Au3CuIn2, (110) slab, thickness ~8 Å, Sn replacing the outermost In atoms
functional: r²SCAN+SOC
electron work function: 4.53 eV

GeSeSn2Te2(11-20) surface (P3m1, no. 156), d_slab = 4.3 Å
functional: SCAN
ionization potential: 4.71 eV

Ga2InN3 (P63mc, no. 186), Pb_In defect, sublattice concentration 1/6
functional: DFT (PBEsol)
remark: doubtful
total spin magnetic moment of the cell: 0.125 Bohr magnetons
max. atomic spin moment ms: 0.031 Bohr magnetons

RuCoAl2 (P4/mmm), neutral Ru-on-Co antisite, 32-atom cell, from the pure elements
functional: DFT (PBEsol)
ΔEf: -0.03 eV

ordered Sn0.1Ge0.1Si0.8 (R3m, no. 160), Bi_Sn defect, sublattice concentration 1/4
functional: PET-OMat-S (machine-learned potential)
energy of substitution: 1.04 eV

simple cubic Ge (Pm-3m), neutral Ge vacancy, 32-atom cell
functional: GFN1-xTB (tight binding)
density of electronic states g(E) within roughly 0.4 eV on either side of the Fermi level: 0.521 states/eV per atom

Li3N4NaNbSc (Pm, no. 6)
functional: DFT (PBEsol)
formation energy: -0.95 eV/atom

AlCNbTi (P-3m1, no. 164), C_i^0 defect, 32-atom simulation cell
functional: LAK
density of electronic states g(E) within roughly 0.4 eV on either side of the Fermi level: 0.345 states/eV per atom